Simulation summary

Formula; System; Functional; Remark; Result
a-In–Ga–Zn–O with cation ratio In:Ga:Zn = 3:2:1; "11 O atoms (those within 4 Å of the defect) at an O vacancy holding one H (charge +1; as H on metal; the missing O was bonded to 1 In and 2 Ga; nearest metals Ga at 1.7 Å, Ga at 2.1 Å, In at 2.5 Å, Ga at 3.0 Å and Zn at 3.6 Å)"; DFT (r2SCAN); "not checked against measurements; a learned potential made the glass; without the cell's charged background, about 0.2 eV higher per unit of positive charge"; mean initial-state ΔEB(O 1s) relative to the same atoms with no defect -0.08 eV
a-In–Ga–Zn–O with cation ratio In:Ga:Zn = 1:4:1; "12 O atoms (those within 4 Å of the defect) at an O vacancy (charge +2; the missing O was bonded to 2 Ga and 1 Zn; nearest metals Zn at 2.0 Å, Ga at 2.3 Å, Ga at 2.6 Å, In at 3.0 Å and Ga at 3.7 Å)"; DFT (r2SCAN); "not checked against measurements; a learned potential made the glass; includes a lasting rearrangement of the glass; without the cell's charged background, about 0.2 eV higher per unit of positive charge"; mean initial-state ΔEB(O 1s) relative to the same atoms with no defect 0.09 eV
amorphous In-Ga-Zn oxide (In:Ga:Zn = 4:1:1); "11 O atoms (those within 4 Å of the defect) at an O vacancy (charge +2; the missing O was bonded to 3 In and 2 Zn; nearest metals In at 2.3 Å, Zn at 2.5 Å, In at 2.5 Å, Zn at 2.5 Å and In at 2.6 Å)"; DFT (r2SCAN); "not checked against measurements; a learned potential made the glass; includes a lasting rearrangement of the glass; without the cell's charged background, about 0.2 eV higher per unit of positive charge"; mean initial-state ΔEB(O 1s) relative to the same atoms with no defect 0.22 eV
a-In–Ga–Zn–O with cation ratio In:Ga:Zn = 5:1:6; "10 O atoms (those within 4 Å of the defect) at an O vacancy (charge +2; the missing O was bonded to 2 In and 1 Ga; nearest metals Ga at 1.8 Å, In at 2.4 Å, In at 2.6 Å, Zn at 3.2 Å and In at 3.5 Å)"; DFT (r2SCAN); "not checked against measurements; a learned potential made the glass; without the cell's charged background, about 0.2 eV higher per unit of positive charge"; mean initial-state ΔEB(O 1s) relative to the same atoms with no defect 0.14 eV
a-In–Ga–Zn–O with cation ratio In:Ga:Zn = 2:3:1; "14 O atoms (those within 4 Å of the defect) at an O vacancy holding one H (charge -1; as H on metal; the missing O was bonded to 1 In, 1 Ga and 2 Zn; nearest metals Zn at 1.8 Å, Zn at 1.9 Å, Ga at 2.1 Å, In at 2.4 Å and In at 3.4 Å)"; DFT (r2SCAN); "not checked against measurements; a learned potential made the glass; metals trap two of the electrons, and in HSE06 such forms are almost never as stable as charge +1; without the cell's charged background, about 0.2 eV higher per unit of positive charge"; mean initial-state ΔEB(O 1s) relative to the same atoms with no defect -0.16 eV
amorphous In-Ga-Zn oxide (In:Ga:Zn = 1:3:6); "9 non-hydroxyl O atoms (those within 4 Å of the defect) at interstitial H (charge -1; as a hydroxyl; nearest metals Zn at 2.4 Å, Zn at 2.4 Å, Ga at 2.6 Å, In at 2.7 Å and Ga at 3.0 Å)"; DFT (r2SCAN); "not checked against measurements; a learned potential made the glass; metals trap two of the electrons, and in HSE06 such forms are almost never as stable as charge +1; includes a lasting rearrangement of the glass; without the cell's charged background, about 0.2 eV higher per unit of positive charge"; mean initial-state ΔEB(O 1s) relative to the same atoms with no defect -0.34 eV
a-In–Ga–Zn–O with cation ratio In:Ga:Zn = 10:1:1; "19 non-hydroxyl O atoms (those within 4 Å of the defect) at an O vacancy holding two H (charge +2; as one H on metal and a hydroxyl; the missing O was bonded to 2 In and 1 Ga; nearest metals Ga at 1.8 Å, In at 2.0 Å, In at 2.3 Å, In at 3.2 Å and In at 3.5 Å)"; DFT (r2SCAN); "not checked against measurements; a learned potential made the glass; without the cell's charged background, about 0.2 eV higher per unit of positive charge"; mean initial-state ΔEB(O 1s) relative to the same atoms with no defect 0.16 eV
amorphous In-Zn oxide (In:Zn = 1:5); 78 O atoms, defect-free, quenched sample 3; DFT (r2SCAN); "not checked against measurements; a learned potential made the glass"; "average initial-state O 1s binding energy shift of the 10 atoms bonded to 2 In and 2 Zn, relative to the average over all O atoms -0.09 eV; average initial-state O 1s binding energy shift of the 3 atoms bonded to 3 In and 1 Zn, relative to the average over all O atoms 0.08 eV; average initial-state O 1s binding energy shift of the 28 atoms bonded to 1 In and 3 Zn, relative to the average over all O atoms 0.10 eV; average initial-state O 1s binding energy shift of the 3 atoms bonded to 1 In and 4 Zn, relative to the average over all O atoms -0.10 eV; initial-state ΔBE(O 1s), avg. of the 30 atoms bonded to 4 Zn vs. avg. of all O -0.01 eV"
amorphous gallium zinc oxide with an atomic Ga:Zn ratio of 1:1; "11 non-hydroxyl O atoms (those within 4 Å of the defect) at interstitial H (charge +1; as a hydroxyl; nearest metals Ga at 2.3 Å, Ga at 2.3 Å, Zn at 2.4 Å, Ga at 2.7 Å and Zn at 3.0 Å)"; DFT (r2SCAN); "not checked against measurements; a learned potential made the glass; includes a lasting rearrangement of the glass; without the cell's charged background, about 0.2 eV higher per unit of positive charge"; mean initial-state ΔEB(O 1s) relative to the same atoms with no defect 0.06 eV
amorphous indium gallium oxide with an atomic In:Ga ratio of 1:1; "14 O atoms (those within 4 Å of the defect) at an O vacancy holding one H (charge -1; as H on metal; the missing O was bonded to 3 In and 1 Ga; nearest metals Ga at 1.5 Å, In at 2.4 Å, In at 2.4 Å, In at 2.5 Å and Ga at 3.6 Å)"; DFT (r2SCAN); "not checked against measurements; a learned potential made the glass; it may ionize in a larger cell; metals trap two of the electrons, and in HSE06 such forms are almost never as stable as charge +1; without the cell's charged background, about 0.2 eV higher per unit of positive charge"; mean initial-state ΔEB(O 1s) relative to the same atoms with no defect -0.18 eV
amorphous gallium zinc oxide with an atomic Ga:Zn ratio of 5:1; 102 O atoms, quenched, defect-free, sample ID 4; DFT (r2SCAN); "not checked against measurements; a learned potential made the glass"; "average initial-state O 1s binding energy shift of the 30 atoms bonded to 2 Ga and 1 Zn, relative to the average over all O atoms -0.08 eV; average initial-state O 1s binding energy shift of the 4 atoms bonded to 2 Ga and 2 Zn, relative to the average over all O atoms 0.26 eV; initial-state ΔBE(O 1s), avg. of the 54 atoms bonded to 3 Ga vs. avg. of all O 0.03 eV; average initial-state O 1s binding energy shift of the 8 atoms bonded to 3 Ga and 1 Zn, relative to the average over all O atoms 0.10 eV; initial-state ΔBE(O 1s), avg. of the 3 atoms bonded to 4 Ga vs. avg. of all O 0.56 eV"
a-In–Ga–Zn–O with cation ratio In:Ga:Zn = 2:1:2; "13 O atoms (those within 4 Å of the defect) at an O vacancy holding one H (charge +1; as H on metal; the missing O was bonded to 2 In and 1 Zn; nearest metals In at 2.1 Å, Zn at 2.5 Å, Zn at 2.6 Å, In at 2.7 Å and Zn at 3.2 Å)"; DFT (r2SCAN); "not checked against measurements; a learned potential made the glass; without the cell's charged background, about 0.2 eV higher per unit of positive charge"; mean initial-state ΔEB(O 1s) relative to the same atoms with no defect -0.03 eV
amorphous indium gallium oxide with an atomic In:Ga ratio of 1:2; "12 non-hydroxyl O atoms (those within 4 Å of the defect) at interstitial H (charge -1; as a hydroxyl; nearest metals Ga at 2.3 Å, In at 2.5 Å, In at 2.5 Å, In at 2.8 Å and Ga at 3.1 Å)"; DFT (r2SCAN); "not checked against measurements; a learned potential made the glass; metals trap two of the electrons, and in HSE06 such forms are almost never as stable as charge +1; includes a lasting rearrangement of the glass; without the cell's charged background, about 0.2 eV higher per unit of positive charge"; mean initial-state ΔEB(O 1s) relative to the same atoms with no defect -0.01 eV
a-InGaZnO4 (cooling rate 3 K/ps); "10 non-hydroxyl O atoms (those within 4 Å of the defect) at interstitial H (charge -1; as a hydroxyl; nearest metals Ga at 2.3 Å, Zn at 2.4 Å, Zn at 2.5 Å, Zn at 2.6 Å and In at 2.6 Å)"; DFT (r2SCAN); "not checked against measurements; a learned potential made the glass; it may ionize in a larger cell; metals trap two of the electrons, and in HSE06 such forms are almost never as stable as charge +1; without the cell's charged background, about 0.2 eV higher per unit of positive charge"; mean initial-state ΔEB(O 1s) relative to the same atoms with no defect 0.14 eV
amorphous gallium zinc oxide with an atomic Ga:Zn ratio of 2:1; "22 non-hydroxyl O atoms (those within 4 Å of the defect) at an O vacancy holding two H (charge +2; as one H on metal and a hydroxyl; the missing O was bonded to 2 Ga and 1 Zn; nearest metals Zn at 1.7 Å, Ga at 1.8 Å, Ga at 3.1 Å, Ga at 3.3 Å and Ga at 3.3 Å)"; DFT (r2SCAN); "not checked against measurements; a learned potential made the glass; includes a lasting rearrangement of the glass; without the cell's charged background, about 0.2 eV higher per unit of positive charge"; mean initial-state ΔEB(O 1s) relative to the same atoms with no defect 0.07 eV
a-In–Ga–Zn–O with cation ratio In:Ga:Zn = 1:2:1; "12 non-hydroxyl O atoms (those within 4 Å of the defect) at interstitial H (charge +1; as a hydroxyl; nearest metals Zn at 2.2 Å, Zn at 2.6 Å, Ga at 2.7 Å, Ga at 2.8 Å and In at 2.9 Å)"; DFT (r2SCAN); "not checked against measurements; a learned potential made the glass; without the cell's charged background, about 0.2 eV higher per unit of positive charge"; mean initial-state ΔEB(O 1s) relative to the same atoms with no defect 0.09 eV
amorphous indium zinc oxide with an atomic In:Zn ratio of 5:1; "11 O atoms (those within 4 Å of the defect) at an O vacancy (charge +2; the missing O was bonded to 3 In; nearest metals In at 2.3 Å, In at 2.5 Å, In at 3.2 Å, In at 3.6 Å and In at 3.7 Å)"; DFT (r2SCAN); "not checked against measurements; a learned potential made the glass; includes a lasting rearrangement of the glass; without the cell's charged background, about 0.2 eV higher per unit of positive charge"; mean initial-state ΔEB(O 1s) relative to the same atoms with no defect -0.03 eV
amorphous indium zinc oxide with an atomic In:Zn ratio of 1:2; "17 O atoms (those within 4 Å of the defect) at an O vacancy holding two H (charge 0; as two H on metals; the missing O was bonded to 1 In and 3 Zn; nearest metals Zn at 1.9 Å, Zn at 2.0 Å, In at 2.1 Å, Zn at 2.7 Å and Zn at 2.9 Å)"; DFT (r2SCAN); "not checked against measurements; a learned potential made the glass"; mean initial-state ΔEB(O 1s) relative to the same atoms with no defect 0.02 eV
a-In–Ga–Zn–O with cation ratio In:Ga:Zn = 3:1:1; "14 O atoms (those within 4 Å of the defect) at an O vacancy holding one H (charge +1; as H on metal; the missing O was bonded to 1 In and 2 Ga; nearest metals Ga at 1.9 Å, Ga at 2.2 Å, In at 2.8 Å, In at 3.4 Å and In at 3.5 Å)"; DFT (r2SCAN); "not checked against measurements; a learned potential made the glass; without the cell's charged background, about 0.2 eV higher per unit of positive charge"; mean initial-state ΔEB(O 1s) relative to the same atoms with no defect 0.11 eV